Relaxed structures from a DFT study of these cases:
- a 2-atom Re cluster on bare TaC(100)
- a single Re adatom on bare TaC(100)
- a 3-atom Re cluster on bare TaC(100)
- a 4-atom Re cluster on bare TaC(100)
- a 5-atom Re cluster on bare TaC(100)
- a 6-atom Re cluster on bare TaC(100)

They can include metastable forms and reference structures, such as a clean host or a free molecule. Learned potentials proposed many of the starting structures, and made any amorphous part.

A slab (C52Re5Ta52, net moment 0.4 μB), relaxed in RPBE with the first 52 atoms held:
109
Lattice="11.3545 0 0 0 11.3545 0 0 0 25.2" pbc="T T F"
C 0 0 2
Ta 2.184 0.437 2
C 4.367 0.873 2
Ta 6.551 1.31 2
C 8.734 1.747 2
Ta 10.918 2.184 2
C 1.747 2.62 2
Ta 3.93 3.057 2
C 6.114 3.494 2
Ta 8.298 3.93 2
C 10.481 4.367 2
Ta 1.31 4.804 2
C 3.494 5.24 2
Ta 5.677 5.677 2
C 7.861 6.114 2
Ta 10.044 6.551 2
C 0.873 6.987 2
Ta 3.057 7.424 2
C 5.24 7.861 2
Ta 7.424 8.298 2
C 9.608 8.734 2
Ta 0.437 9.171 2
C 2.62 9.608 2
Ta 4.804 10.044 2
C 6.987 10.481 2
Ta 9.171 10.918 2
Ta 0 0 4.227
C 2.184 0.437 4.227
Ta 4.367 0.873 4.227
C 6.551 1.31 4.227
Ta 8.734 1.747 4.227
C 10.918 2.184 4.227
Ta 1.747 2.62 4.227
C 3.93 3.057 4.227
Ta 6.114 3.494 4.227
C 8.298 3.93 4.227
Ta 10.481 4.367 4.227
C 1.31 4.804 4.227
Ta 3.494 5.24 4.227
C 5.677 5.677 4.227
Ta 7.861 6.114 4.227
C 10.044 6.551 4.227
Ta 0.873 6.987 4.227
C 3.057 7.424 4.227
Ta 5.24 7.861 4.227
C 7.424 8.298 4.227
Ta 9.608 8.734 4.227
C 0.437 9.171 4.227
Ta 2.62 9.608 4.227
C 4.804 10.044 4.227
Ta 6.987 10.481 4.227
C 9.171 10.918 4.227
Ta 2.186 0.455 6.428
Ta 10.918 2.188 6.435
C 6.114 3.485 6.424
Ta 1.31 4.793 6.434
Ta 10.035 6.545 6.423
Ta 3.075 7.416 6.418
Ta 0.426 9.171 6.419
Ta 4.824 10.039 6.437
Ta 9.149 10.912 6.45
C 4.361 0.867 6.527
Ta 6.551 1.288 6.518
C 8.738 1.734 6.522
C 1.74 2.622 6.525
Ta 3.92 3.066 6.515
Ta 8.309 3.925 6.482
C 10.491 4.365 6.523
C 3.486 5.245 6.502
Ta 5.685 5.699 6.478
C 7.871 6.118 6.51
C 0.873 6.988 6.494
C 5.236 7.867 6.519
C 9.608 8.731 6.507
C 2.617 9.612 6.493
C 6.988 10.471 6.547
C 11.35 11.353 6.494
Ta 7.406 8.291 6.583
Ta 6.11 3.488 8.572
C 5.669 5.654 8.613
Ta 0.861 6.998 8.59
Ta 9.674 8.758 8.617
Ta 2.589 9.601 8.587
Ta 0.013 11.346 8.595
Ta 4.3 0.793 8.68
C 6.549 1.296 8.733
Ta 8.822 1.686 8.673
Ta 1.713 2.607 8.655
C 3.924 3.067 8.746
C 8.314 3.923 8.713
Ta 10.53 4.372 8.654
Ta 3.396 5.301 8.66
Ta 7.981 6.15 8.736
Ta 6.997 10.475 8.711
C 2.172 0.432 8.807
C 10.927 2.172 8.819
C 1.305 4.813 8.824
C 10.085 6.553 8.778
C 3.038 7.44 8.794
Ta 5.18 7.908 8.767
C 7.437 8.304 8.802
C 0.444 9.174 8.793
C 4.77 10.053 8.785
C 9.185 10.907 8.827
Re 5.866 5.426 10.576
Re 6.445 1.841 10.681
Re 4.451 3.24 10.683
Re 7.791 3.889 10.664
Re 6.96 7.718 10.677

A slab (C52Re5Ta52), relaxed in PBEsol with the first 52 atoms held:
109
Lattice="11.3545 0 0 0 11.3545 0 0 0 25.2" pbc="T T F"
C 0 0 2
Ta 2.184 0.437 2
C 4.367 0.873 2
Ta 6.551 1.31 2
C 8.734 1.747 2
Ta 10.918 2.184 2
C 1.747 2.62 2
Ta 3.93 3.057 2
C 6.114 3.494 2
Ta 8.298 3.93 2
C 10.481 4.367 2
Ta 1.31 4.804 2
C 3.494 5.24 2
Ta 5.677 5.677 2
C 7.861 6.114 2
Ta 10.044 6.551 2
C 0.873 6.987 2
Ta 3.057 7.424 2
C 5.24 7.861 2
Ta 7.424 8.298 2
C 9.608 8.734 2
Ta 0.437 9.171 2
C 2.62 9.608 2
Ta 4.804 10.044 2
C 6.987 10.481 2
Ta 9.171 10.918 2
Ta 0 0 4.227
C 2.184 0.437 4.227
Ta 4.367 0.873 4.227
C 6.551 1.31 4.227
Ta 8.734 1.747 4.227
C 10.918 2.184 4.227
Ta 1.747 2.62 4.227
C 3.93 3.057 4.227
Ta 6.114 3.494 4.227
C 8.298 3.93 4.227
Ta 10.481 4.367 4.227
C 1.31 4.804 4.227
Ta 3.494 5.24 4.227
C 5.677 5.677 4.227
Ta 7.861 6.114 4.227
C 10.044 6.551 4.227
Ta 0.873 6.987 4.227
C 3.057 7.424 4.227
Ta 5.24 7.861 4.227
C 7.424 8.298 4.227
Ta 9.608 8.734 4.227
C 0.437 9.171 4.227
Ta 2.62 9.608 4.227
C 4.804 10.044 4.227
Ta 6.987 10.481 4.227
C 9.171 10.918 4.227
Ta 2.187 0.456 6.389
Ta 10.918 2.189 6.394
C 6.114 3.483 6.373
Ta 8.31 3.925 6.433
Ta 1.311 4.793 6.393
Ta 5.685 5.702 6.426
Ta 10.037 6.546 6.385
Ta 3.073 7.416 6.381
Ta 0.427 9.171 6.38
Ta 4.824 10.039 6.4
Ta 9.148 10.912 6.407
C 11.35 -0.001 6.452
C 4.361 0.867 6.481
Ta 6.55 1.287 6.467
C 8.738 1.734 6.477
C 1.739 2.622 6.478
Ta 3.918 3.066 6.462
C 10.492 4.365 6.476
C 3.486 5.245 6.458
C 7.873 6.118 6.461
C 0.873 6.988 6.451
C 5.234 7.868 6.472
Ta 7.406 8.29 6.52
C 9.609 8.731 6.462
C 2.618 9.613 6.45
C 6.988 10.471 6.498
Ta 6.109 3.491 8.481
C 5.665 5.651 8.53
Ta 0.86 6.998 8.515
Ta 9.671 8.757 8.538
Ta 2.59 9.601 8.512
Ta 0.013 11.346 8.519
Ta 4.303 0.794 8.598
Ta 8.82 1.687 8.591
Ta 1.713 2.606 8.571
C 8.314 3.924 8.63
Ta 10.53 4.373 8.57
Ta 3.395 5.301 8.578
Ta 7.985 6.149 8.645
Ta 6.996 10.471 8.618
C 2.174 0.434 8.715
C 6.55 1.297 8.656
C 10.926 2.173 8.725
C 3.924 3.07 8.664
C 1.305 4.812 8.729
C 10.086 6.551 8.691
C 3.038 7.439 8.704
Ta 5.178 7.91 8.671
C 7.435 8.302 8.712
C 0.442 9.174 8.701
C 4.77 10.054 8.701
C 9.184 10.907 8.73
Re 7.773 3.898 10.543
Re 5.867 5.415 10.458
Re 6.963 7.689 10.546
Re 6.444 1.871 10.565
Re 4.471 3.256 10.565

A slab (C52Re5Ta52), relaxed in RPBE with the first 52 atoms held:
109
Lattice="11.3545 0 0 0 11.3545 0 0 0 25.2" pbc="T T F"
C 0 0 2
Ta 2.184 0.437 2
C 4.367 0.873 2
Ta 6.551 1.31 2
C 8.734 1.747 2
Ta 10.918 2.184 2
C 1.747 2.62 2
Ta 3.93 3.057 2
C 6.114 3.494 2
Ta 8.298 3.93 2
C 10.481 4.367 2
Ta 1.31 4.804 2
C 3.494 5.24 2
Ta 5.677 5.677 2
C 7.861 6.114 2
Ta 10.044 6.551 2
C 0.873 6.987 2
Ta 3.057 7.424 2
C 5.24 7.861 2
Ta 7.424 8.298 2
C 9.608 8.734 2
Ta 0.437 9.171 2
C 2.62 9.608 2
Ta 4.804 10.044 2
C 6.987 10.481 2
Ta 9.171 10.918 2
Ta 0 0 4.227
C 2.184 0.437 4.227
Ta 4.367 0.873 4.227
C 6.551 1.31 4.227
Ta 8.734 1.747 4.227
C 10.918 2.184 4.227
Ta 1.747 2.62 4.227
C 3.93 3.057 4.227
Ta 6.114 3.494 4.227
C 8.298 3.93 4.227
Ta 10.481 4.367 4.227
C 1.31 4.804 4.227
Ta 3.494 5.24 4.227
C 5.677 5.677 4.227
Ta 7.861 6.114 4.227
C 10.044 6.551 4.227
Ta 0.873 6.987 4.227
C 3.057 7.424 4.227
Ta 5.24 7.861 4.227
C 7.424 8.298 4.227
Ta 9.608 8.734 4.227
C 0.437 9.171 4.227
Ta 2.62 9.608 4.227
C 4.804 10.044 4.227
Ta 6.987 10.481 4.227
C 9.171 10.918 4.227
C 0 0 6.441
Ta 6.557 1.299 6.428
Ta 3.919 3.036 6.429
Ta 8.319 3.92 6.429
Ta 1.299 4.798 6.428
Ta 5.677 5.677 6.414
Ta 10.055 6.557 6.428
Ta 3.036 7.435 6.429
Ta 7.435 8.318 6.429
Ta 4.797 10.055 6.428
Ta 2.193 0.433 6.543
C 4.376 0.875 6.546
C 8.731 1.753 6.524
Ta 10.921 2.193 6.543
C 1.752 2.624 6.524
C 6.116 3.494 6.499
C 10.48 4.377 6.547
C 3.494 5.238 6.499
C 7.861 6.116 6.499
C 0.875 6.978 6.547
C 5.238 7.861 6.499
C 9.602 8.731 6.524
Ta 0.433 9.161 6.543
C 2.624 9.602 6.524
C 6.978 10.48 6.546
Ta 9.161 10.922 6.543
Ta 0 0 8.631
Ta 6.102 3.507 8.594
Ta 3.507 5.253 8.594
Ta 7.847 6.102 8.594
Ta 5.253 7.847 8.594
C 2.192 0.436 8.675
Ta 4.39 0.886 8.693
Ta 8.675 1.788 8.73
C 10.918 2.192 8.674
Ta 1.788 2.68 8.729
Ta 10.469 4.39 8.694
Ta 0.886 6.965 8.694
Ta 9.566 8.674 8.729
C 0.436 9.163 8.674
Ta 2.68 9.566 8.73
Ta 6.965 10.469 8.693
C 9.162 10.918 8.675
C 6.536 1.323 8.803
C 3.944 3.074 8.789
C 8.281 3.944 8.789
C 1.323 4.818 8.803
C 5.677 5.677 8.775
C 10.031 6.536 8.803
C 3.074 7.411 8.789
C 7.411 8.281 8.789
C 4.818 10.031 8.803
Re 1.794 0.359 10.667
Re 10.994 1.79 10.666
Re 0.36 9.564 10.666
Re 9.56 10.995 10.667
Re 0 0 12.375

A slab (C52Re5Ta52), relaxed in PBEsol with the first 52 atoms held:
109
Lattice="11.3545 0 0 0 11.3545 0 0 0 25.2" pbc="T T F"
C 0 0 2
Ta 2.184 0.437 2
C 4.367 0.873 2
Ta 6.551 1.31 2
C 8.734 1.747 2
Ta 10.918 2.184 2
C 1.747 2.62 2
Ta 3.93 3.057 2
C 6.114 3.494 2
Ta 8.298 3.93 2
C 10.481 4.367 2
Ta 1.31 4.804 2
C 3.494 5.24 2
Ta 5.677 5.677 2
C 7.861 6.114 2
Ta 10.044 6.551 2
C 0.873 6.987 2
Ta 3.057 7.424 2
C 5.24 7.861 2
Ta 7.424 8.298 2
C 9.608 8.734 2
Ta 0.437 9.171 2
C 2.62 9.608 2
Ta 4.804 10.044 2
C 6.987 10.481 2
Ta 9.171 10.918 2
Ta 0 0 4.227
C 2.184 0.437 4.227
Ta 4.367 0.873 4.227
C 6.551 1.31 4.227
Ta 8.734 1.747 4.227
C 10.918 2.184 4.227
Ta 1.747 2.62 4.227
C 3.93 3.057 4.227
Ta 6.114 3.494 4.227
C 8.298 3.93 4.227
Ta 10.481 4.367 4.227
C 1.31 4.804 4.227
Ta 3.494 5.24 4.227
C 5.677 5.677 4.227
Ta 7.861 6.114 4.227
C 10.044 6.551 4.227
Ta 0.873 6.987 4.227
C 3.057 7.424 4.227
Ta 5.24 7.861 4.227
C 7.424 8.298 4.227
Ta 9.608 8.734 4.227
C 0.437 9.171 4.227
Ta 2.62 9.608 4.227
C 4.804 10.044 4.227
Ta 6.987 10.481 4.227
C 9.171 10.918 4.227
C 0 0 6.391
Ta 6.558 1.299 6.391
Ta 3.919 3.036 6.392
Ta 8.319 3.919 6.392
Ta 1.299 4.797 6.391
Ta 5.677 5.677 6.378
Ta 10.056 6.558 6.391
Ta 3.036 7.436 6.392
Ta 7.435 8.319 6.392
Ta 4.796 10.056 6.391
Ta 2.196 0.432 6.478
C 4.378 0.875 6.497
C 8.731 1.754 6.48
Ta 10.922 2.196 6.478
C 1.754 2.624 6.48
C 6.117 3.493 6.455
C 10.479 4.378 6.497
C 3.493 5.238 6.455
C 7.861 6.117 6.455
C 0.875 6.977 6.497
C 5.237 7.861 6.455
C 9.601 8.731 6.48
Ta 0.432 9.159 6.478
C 2.623 9.601 6.48
C 6.976 10.479 6.497
Ta 9.159 10.922 6.479
Ta 0 0 8.536
Ta 6.102 3.507 8.519
Ta 3.507 5.253 8.519
Ta 7.848 6.102 8.519
Ta 5.252 7.848 8.519
C 2.19 0.436 8.589
Ta 4.389 0.886 8.606
Ta 8.675 1.787 8.639
C 10.919 2.191 8.589
Ta 1.787 2.679 8.639
Ta 10.469 4.389 8.605
Ta 0.886 6.966 8.605
Ta 9.567 8.676 8.639
C 0.435 9.164 8.589
Ta 2.679 9.567 8.639
Ta 6.966 10.469 8.605
C 9.164 10.919 8.589
C 6.537 1.323 8.711
C 3.942 3.073 8.701
C 8.282 3.942 8.701
C 1.323 4.818 8.711
C 5.677 5.677 8.684
C 10.032 6.537 8.711
C 3.073 7.412 8.701
C 7.412 8.282 8.701
C 4.818 10.032 8.711
Re 1.778 0.355 10.543
Re 11 1.777 10.543
Re 0.355 9.577 10.543
Re 9.577 10.999 10.543
Re 0 0 12.219

A slab (C52Re6Ta52), relaxed in r2SCAN+rVV10 with the first 52 atoms held:
110
Lattice="11.3545 0 0 0 11.3545 0 0 0 25.2" pbc="T T F"
C 0 0 2
Ta 2.184 0.437 2
C 4.367 0.873 2
Ta 6.551 1.31 2
C 8.734 1.747 2
Ta 10.918 2.184 2
C 1.747 2.62 2
Ta 3.93 3.057 2
C 6.114 3.494 2
Ta 8.298 3.93 2
C 10.481 4.367 2
Ta 1.31 4.804 2
C 3.494 5.24 2
Ta 5.677 5.677 2
C 7.861 6.114 2
Ta 10.044 6.551 2
C 0.873 6.987 2
Ta 3.057 7.424 2
C 5.24 7.861 2
Ta 7.424 8.298 2
C 9.608 8.734 2
Ta 0.437 9.171 2
C 2.62 9.608 2
Ta 4.804 10.044 2
C 6.987 10.481 2
Ta 9.171 10.918 2
Ta 0 0 4.227
C 2.184 0.437 4.227
Ta 4.367 0.873 4.227
C 6.551 1.31 4.227
Ta 8.734 1.747 4.227
C 10.918 2.184 4.227
Ta 1.747 2.62 4.227
C 3.93 3.057 4.227
Ta 6.114 3.494 4.227
C 8.298 3.93 4.227
Ta 10.481 4.367 4.227
C 1.31 4.804 4.227
Ta 3.494 5.24 4.227
C 5.677 5.677 4.227
Ta 7.861 6.114 4.227
C 10.044 6.551 4.227
Ta 0.873 6.987 4.227
C 3.057 7.424 4.227
Ta 5.24 7.861 4.227
C 7.424 8.298 4.227
Ta 9.608 8.734 4.227
C 0.437 9.171 4.227
Ta 2.62 9.608 4.227
C 4.804 10.044 4.227
Ta 6.987 10.481 4.227
C 9.171 10.918 4.227
Ta 2.183 0.437 6.417
Ta 6.538 1.326 6.393
Ta 10.923 2.181 6.392
Ta 8.288 3.955 6.411
Ta 1.293 4.784 6.407
C 3.502 5.236 6.388
C 0.865 6.992 6.388
Ta 3.074 7.444 6.407
Ta 7.434 8.273 6.411
Ta 4.798 10.047 6.392
Ta 9.184 10.902 6.393
C 11.352 0 6.492
C 4.369 0.873 6.492
C 8.728 1.745 6.469
C 1.738 2.606 6.48
Ta 3.924 3.056 6.5
C 6.113 3.492 6.52
C 10.468 4.357 6.482
Ta 5.692 5.679 6.509
C 7.861 6.114 6.518
Ta 10.03 6.549 6.509
C 5.253 7.87 6.481
C 9.608 8.736 6.52
Ta 0.443 9.172 6.5
C 2.629 9.621 6.48
C 6.994 10.483 6.469
Ta 8.732 1.723 8.54
C 1.302 4.792 8.548
Ta 3.49 5.246 8.524
Ta 0.876 6.981 8.524
C 3.065 7.436 8.548
Ta 6.989 10.505 8.54
Ta 11.338 0.023 8.588
Ta 4.383 0.85 8.588
Ta 1.693 2.539 8.616
Ta 10.431 4.27 8.613
Ta 7.861 6.114 8.645
Ta 5.291 7.958 8.613
Ta 2.674 9.688 8.616
C 6.555 1.313 8.732
C 10.904 2.163 8.748
C 3.912 3.058 8.707
Ta 6.186 3.438 8.656
C 5.676 5.697 8.72
C 10.046 6.53 8.72
Ta 9.535 8.79 8.656
C 0.455 9.169 8.707
C 4.817 10.065 8.748
C 9.166 10.915 8.732
C 2.183 0.437 8.773
C 8.292 3.914 8.76
C 7.429 8.314 8.76
Re 1.511 5.095 10.486
Re 2.857 7.134 10.485
Re 3.692 3.669 10.605
Re 5.015 5.671 10.613
Re 10.706 6.556 10.613
Re 0.675 8.559 10.605

A slab (C52Re6Ta52), relaxed in r2SCAN+rVV10 with the first 52 atoms held:
110
Lattice="11.3545 0 0 0 11.3545 0 0 0 25.2" pbc="T T F"
C 0 0 2
Ta 2.184 0.437 2
C 4.367 0.873 2
Ta 6.551 1.31 2
C 8.734 1.747 2
Ta 10.918 2.184 2
C 1.747 2.62 2
Ta 3.93 3.057 2
C 6.114 3.494 2
Ta 8.298 3.93 2
C 10.481 4.367 2
Ta 1.31 4.804 2
C 3.494 5.24 2
Ta 5.677 5.677 2
C 7.861 6.114 2
Ta 10.044 6.551 2
C 0.873 6.987 2
Ta 3.057 7.424 2
C 5.24 7.861 2
Ta 7.424 8.298 2
C 9.608 8.734 2
Ta 0.437 9.171 2
C 2.62 9.608 2
Ta 4.804 10.044 2
C 6.987 10.481 2
Ta 9.171 10.918 2
Ta 0 0 4.227
C 2.184 0.437 4.227
Ta 4.367 0.873 4.227
C 6.551 1.31 4.227
Ta 8.734 1.747 4.227
C 10.918 2.184 4.227
Ta 1.747 2.62 4.227
C 3.93 3.057 4.227
Ta 6.114 3.494 4.227
C 8.298 3.93 4.227
Ta 10.481 4.367 4.227
C 1.31 4.804 4.227
Ta 3.494 5.24 4.227
C 5.677 5.677 4.227
Ta 7.861 6.114 4.227
C 10.044 6.551 4.227
Ta 0.873 6.987 4.227
C 3.057 7.424 4.227
Ta 5.24 7.861 4.227
C 7.424 8.298 4.227
Ta 9.608 8.734 4.227
C 0.437 9.171 4.227
Ta 2.62 9.608 4.227
C 4.804 10.044 4.227
Ta 6.987 10.481 4.227
C 9.171 10.918 4.227
Ta 2.164 0.454 6.406
C 4.372 0.882 6.387
Ta 10.915 2.179 6.392
Ta 8.28 3.917 6.394
Ta 1.335 4.814 6.411
Ta 5.653 5.667 6.411
Ta 10.061 6.564 6.394
Ta 7.427 8.303 6.392
C 2.615 9.599 6.387
Ta 4.824 10.027 6.406
Ta 9.171 10.918 6.417
C 11.341 0.009 6.48
Ta 6.552 1.304 6.499
C 8.734 1.749 6.492
C 1.736 2.633 6.482
Ta 3.928 3.071 6.507
C 6.114 3.492 6.52
C 10.479 4.374 6.469
C 3.494 5.24 6.519
C 7.862 6.107 6.469
C 0.873 6.989 6.52
Ta 3.059 7.41 6.507
C 5.251 7.848 6.482
C 9.607 8.732 6.492
Ta 0.436 9.178 6.499
C 7.001 10.472 6.48
C 2.172 0.445 8.547
Ta 4.361 0.87 8.522
Ta 10.457 4.369 8.54
Ta 7.885 6.112 8.54
Ta 2.627 9.611 8.522
C 4.815 10.036 8.547
Ta 11.274 0.054 8.617
Ta 8.757 1.763 8.589
Ta 1.65 2.671 8.614
Ta 3.494 5.24 8.646
Ta 5.337 7.811 8.613
Ta 9.585 8.718 8.589
Ta 7.068 10.427 8.617
C 6.549 1.292 8.705
C 10.896 2.197 8.749
C 3.91 3.055 8.716
Ta 6.17 3.566 8.657
C 8.295 3.935 8.733
C 10.047 6.546 8.733
Ta 0.818 6.915 8.657
C 3.077 7.426 8.717
C 7.445 8.284 8.749
C 0.439 9.19 8.705
C 1.294 4.809 8.76
C 5.693 5.672 8.76
C 9.171 10.918 8.774
Re 2.475 0.236 10.485
Re 4.512 10.245 10.485
Re 5.939 1.072 10.602
Re 3.936 2.397 10.609
Re 3.052 8.085 10.61
Re 1.049 9.409 10.602

A slab (C52Re6Ta52, net moment 1.1 μB), relaxed in r2SCAN+rVV10 with the first 52 atoms held:
110
Lattice="11.3545 0 0 0 11.3545 0 0 0 25.2" pbc="T T F"
C 0 0 2
Ta 2.184 0.437 2
C 4.367 0.873 2
Ta 6.551 1.31 2
C 8.734 1.747 2
Ta 10.918 2.184 2
C 1.747 2.62 2
Ta 3.93 3.057 2
C 6.114 3.494 2
Ta 8.298 3.93 2
C 10.481 4.367 2
Ta 1.31 4.804 2
C 3.494 5.24 2
Ta 5.677 5.677 2
C 7.861 6.114 2
Ta 10.044 6.551 2
C 0.873 6.987 2
Ta 3.057 7.424 2
C 5.24 7.861 2
Ta 7.424 8.298 2
C 9.608 8.734 2
Ta 0.437 9.171 2
C 2.62 9.608 2
Ta 4.804 10.044 2
C 6.987 10.481 2
Ta 9.171 10.918 2
Ta 0 0 4.227
C 2.184 0.437 4.227
Ta 4.367 0.873 4.227
C 6.551 1.31 4.227
Ta 8.734 1.747 4.227
C 10.918 2.184 4.227
Ta 1.747 2.62 4.227
C 3.93 3.057 4.227
Ta 6.114 3.494 4.227
C 8.298 3.93 4.227
Ta 10.481 4.367 4.227
C 1.31 4.804 4.227
Ta 3.494 5.24 4.227
C 5.677 5.677 4.227
Ta 7.861 6.114 4.227
C 10.044 6.551 4.227
Ta 0.873 6.987 4.227
C 3.057 7.424 4.227
Ta 5.24 7.861 4.227
C 7.424 8.298 4.227
Ta 9.608 8.734 4.227
C 0.437 9.171 4.227
Ta 2.62 9.608 4.227
C 4.804 10.044 4.227
Ta 6.987 10.481 4.227
C 9.171 10.918 4.227
Ta 2.21 0.422 6.393
Ta 6.535 1.3 6.39
Ta 10.919 2.202 6.383
Ta 3.933 3.069 6.392
Ta 8.282 3.939 6.391
Ta 1.311 4.837 6.405
C 5.234 7.858 6.413
Ta 0.436 9.148 6.406
Ta 9.158 10.893 6.382
C 0.007 0.005 6.471
C 4.366 0.884 6.506
C 8.734 1.745 6.471
C 1.745 2.627 6.469
C 6.109 3.477 6.503
C 10.477 4.369 6.479
C 3.481 5.24 6.497
Ta 5.661 5.671 6.487
C 7.863 6.101 6.477
Ta 10.035 6.577 6.549
C 0.867 6.99 6.528
Ta 3.042 7.428 6.532
Ta 7.445 8.293 6.484
C 9.614 8.742 6.493
C 2.615 9.613 6.496
Ta 4.809 10.044 6.51
C 6.993 10.487 6.486
Ta 11.353 0.035 8.533
Ta 8.737 1.756 8.537
Ta 1.745 2.612 8.539
Ta 4.35 0.9 8.615
Ta 6.114 3.449 8.617
Ta 10.503 4.298 8.558
C 5.677 5.659 8.598
Ta 5.238 7.862 8.575
C 7.398 8.314 8.569
C 4.816 10.056 8.618
C 2.172 0.453 8.712
C 6.562 1.319 8.73
C 10.918 2.179 8.72
C 3.912 3.04 8.726
C 8.304 3.888 8.705
C 1.298 4.785 8.736
Ta 3.461 5.179 8.673
Ta 7.876 5.983 8.678
C 10.038 6.535 8.739
Ta 0.868 6.98 8.674
C 3.038 7.422 8.655
Ta 9.649 8.807 8.73
C 0.443 9.218 8.699
Ta 2.572 9.66 8.673
Ta 7.019 10.556 8.651
C 9.181 10.942 8.723
Re 5.592 6.055 10.564
Re 9.499 7.053 10.589
Re 3.498 7.536 10.612
Re 7.239 8.049 10.566
Re 4.939 9.621 10.581
Re 5.396 7.87 12.218

A slab (C52Re6Ta52), relaxed in RPBE with the first 52 atoms held:
110
Lattice="11.3545 0 0 0 11.3545 0 0 0 25.2" pbc="T T F"
C 0 0 2
Ta 2.184 0.437 2
C 4.367 0.873 2
Ta 6.551 1.31 2
C 8.734 1.747 2
Ta 10.918 2.184 2
C 1.747 2.62 2
Ta 3.93 3.057 2
C 6.114 3.494 2
Ta 8.298 3.93 2
C 10.481 4.367 2
Ta 1.31 4.804 2
C 3.494 5.24 2
Ta 5.677 5.677 2
C 7.861 6.114 2
Ta 10.044 6.551 2
C 0.873 6.987 2
Ta 3.057 7.424 2
C 5.24 7.861 2
Ta 7.424 8.298 2
C 9.608 8.734 2
Ta 0.437 9.171 2
C 2.62 9.608 2
Ta 4.804 10.044 2
C 6.987 10.481 2
Ta 9.171 10.918 2
Ta 0 0 4.227
C 2.184 0.437 4.227
Ta 4.367 0.873 4.227
C 6.551 1.31 4.227
Ta 8.734 1.747 4.227
C 10.918 2.184 4.227
Ta 1.747 2.62 4.227
C 3.93 3.057 4.227
Ta 6.114 3.494 4.227
C 8.298 3.93 4.227
Ta 10.481 4.367 4.227
C 1.31 4.804 4.227
Ta 3.494 5.24 4.227
C 5.677 5.677 4.227
Ta 7.861 6.114 4.227
C 10.044 6.551 4.227
Ta 0.873 6.987 4.227
C 3.057 7.424 4.227
Ta 5.24 7.861 4.227
C 7.424 8.298 4.227
Ta 9.608 8.734 4.227
C 0.437 9.171 4.227
Ta 2.62 9.608 4.227
C 4.804 10.044 4.227
Ta 6.987 10.481 4.227
C 9.171 10.918 4.227
Ta 2.169 0.451 6.436
C 4.371 0.882 6.425
Ta 10.917 2.18 6.429
Ta 8.286 3.919 6.428
Ta 1.329 4.813 6.447
Ta 5.658 5.668 6.447
Ta 10.056 6.562 6.428
Ta 7.425 8.302 6.429
C 2.616 9.599 6.425
Ta 4.819 10.03 6.436
C 11.343 0.008 6.508
Ta 6.552 1.303 6.523
C 8.734 1.748 6.518
C 1.739 2.632 6.51
Ta 3.926 3.07 6.532
C 6.115 3.491 6.545
C 10.479 4.373 6.495
C 3.494 5.24 6.544
C 7.863 6.108 6.495
C 0.873 6.99 6.545
Ta 3.062 7.411 6.532
C 5.249 7.849 6.51
C 9.608 8.733 6.518
Ta 0.435 9.178 6.523
C 6.999 10.473 6.508
Ta 9.171 10.918 6.451
C 2.172 0.445 8.607
Ta 4.365 0.874 8.587
Ta 8.759 1.762 8.64
Ta 10.459 4.37 8.595
Ta 7.883 6.111 8.595
Ta 9.582 8.719 8.64
Ta 2.622 9.607 8.587
C 4.815 10.036 8.607
Ta 11.277 0.053 8.669
Ta 1.655 2.671 8.667
Ta 6.169 3.564 8.697
Ta 3.494 5.241 8.696
Ta 0.818 6.917 8.697
Ta 5.332 7.81 8.666
Ta 7.065 10.428 8.669
C 6.553 1.294 8.784
C 10.898 2.199 8.819
C 3.914 3.057 8.793
C 8.298 3.934 8.805
C 1.295 4.809 8.835
C 5.692 5.672 8.834
C 10.044 6.547 8.805
C 3.073 7.425 8.793
C 7.444 8.283 8.819
C 0.434 9.187 8.784
C 9.171 10.918 8.842
Re 2.46 0.248 10.568
Re 4.527 10.233 10.568
Re 5.953 1.068 10.709
Re 3.932 2.408 10.715
Re 3.055 8.073 10.715
Re 1.034 9.414 10.709
